Simulation summary

compound; symmetry; system; theory; remark; first-peak true compressive stress of the perfect crystal [GPa]; engineering compression strain ε_peak corresponding to the peak stress [%]; normalised ideal strength σid/E
ZnO; P63mc; wurtzite structure, in compression along [10-10], other stresses relaxed; r²SCAN; not checked against measurements; 11.2; 14; 0.093